Simulation summary

We ran r²SCAN+D4 on moncheite (PtTe2) and found that its net magnetic moment μ is 0.00 Bohr magnetons per atom.